DFT results

- monoclinic HfO₂ (P2₁/c, no. 14), N_{O}-Y_{Hf}, charge +3, spin 1/2, on the O site with 3 Hf at a mean 2.08 Å, about C1 symmetry, nucleus: Hf with 7 O at 2.03 to 2.49 Å, 3.41 Å from the atom with the most spin: HSE06 (remark: the isotropic part lacks core polarization) principal ¹⁷⁷Hf hyperfine value (smallest in size) 6.15 MHz, principal ¹⁷⁷Hf hyperfine value (middle in size) 6.24 MHz, principal ¹⁷⁷Hf hyperfine value (largest in size) 9.68 MHz
- hafnium zirconium oxide HfZrO₄ (Pc, no. 7), Ga_{Hf}-N_{O}, polar orthorhombic phase, Hf and Zr in alternate (001) planes, charge -1, spin 1/2, on the O site with 2 Hf and 1 Zr at a mean 2.11 Å, about C1 symmetry, nucleus: Hf with 6 O at 2.03 to 2.29 Å and 1 N at 2.22 Å, 2.22 Å from the atom with the most spin: HSE06 (remark: this charge is never the stable one; the isotropic part lacks core polarization) principal ¹⁷⁷Hf hyperfine value (smallest in size) -18.8 MHz, principal ¹⁷⁷Hf hyperfine value (middle in size) -19.7 MHz, principal ¹⁷⁷Hf hyperfine value (largest in size) -21.5 MHz